Computed values

S impurity in a Σ5(001) twist boundary of FCC Ir, Ir-site substitution, solute areal density 1.35 nm⁻²; PBEsol + Landauer transport (remark: the same calculation in r2SCAN missed its lab check on pure metals' clean boundaries; may not be converged); added area-specific resistance vs. the undoped boundary: 0.071 fΩ m²; RA product: 0.672 fΩ m²; average probability of electron reflection: 57.8 %; Landauer conductance per unit cross-sectional area: 0.8608 ×10¹⁵ S/m²